Simulation summary

bare Cu(111), reaction [C4H9S]* + HfCp(OMe)3 → OMe* + [C4H9S]Hf(C5H5)(OMe)2 (HfCp(OMe)3 = (cyclopentadienyl)trimethoxohafnium) at a full inhibitor layer of butanethiol (bound by BuSH → C4H9S* + ½ H2; 6.1 per nm²), 1.48 nm² cell | rev-vdW-DF2//r2SCAN+rVV10 (remark: not checked against measurements; a surface atom is drawn up, over an unknown barrier; an inhibitor lifts off the surface, over an unknown barrier; from a constrained structure, not a true saddle) | transition-state energy referenced to the reactants at infinite separation: 3.37 eV | barrier height measured from the adsorbed state: 3.76 eV
amorphous SiO<sub>2</sub> surface bearing 4.1 OH groups per nm², reaction O-[C3H9Si]* + GaCl3 → O-GaCl2* + [C3H9Si]Cl at a full inhibitor layer of (dimethylamino)trimethylsilane (bound by SiMe3(NMe2) + H* → SiC3H9* + C2H7N; 2.8 per nm²), less one molecule per cell,, 1.45 nm² surface unit cell, gas-phase pressure of 10 Pa | transition-state theory on HSE06-D3(BJ)//r2SCAN+rVV10 (remark: not checked against measurements; one patch of a glass that a learned potential made; the slab has a lower form; with estimated vibrations) | decadic logarithm of the rate coefficient in s⁻¹ for reaction out of the adsorbed state at 250 °C: -3.4
bare TiN(100) surface, reaction [C4H9S]* + RuCpEt(CO)2 → [C4H9S]Ru(C5H5)Et(CO)* + CO (RuCpEt(CO)2 = dicarbonyl(cyclopentadienyl)(ethyl)ruthenium) at a full inhibitor layer of butanethiol (bound by BuSH → C4H9S* + ½ H2; 5.6 per nm²), A = 1.78 nm² per cell | r2SCAN+rVV10 (remark: not checked against measurements; from a constrained structure, not a true saddle; its electronic state is in doubt; the reference layer relaxed to a lower form) | barrier height measured from the adsorbed state: 5.30 eV
aminated (001) facet of monoclinic HfO<sub>2</sub> with bridge sites occupied by NH<sub>2</sub> at 3.8 groups/nm² and OH at 3.8 groups/nm², reaction O-H* + MoCl5 → O-MoCl4* + HCl, 1.06 nm² surface unit cell, gas-phase pressure of 10 Pa | transition-state theory on r2SCAN+rVV10 (remark: not checked against measurements; the slab has a lower form; with estimated vibrations) | Arrhenius activation energy for product desorption into the gas phase at 250 °C: 0.33 eV | log10 of the pre-exponential factor for product desorption in s⁻¹ at 250 °C: 15.7 | log10(k<sub>des</sub>/s⁻¹) of the gaseous product at 250 °C: 12.4